DFT results

r²SCAN predicts that Ni₉Ga₂As (P4/mmm, #123) has an As quadrupolar coupling constant CQ (absolute value) of 16.5 MHz and a maximum arsenic nuclear quadrupole resonance (NQR) frequency of 8.25 MHz.
r2SCAN+rVV10 gives Ba₂Sb₂As (Immm, #71) a volume per atom of 34 Å³/atom.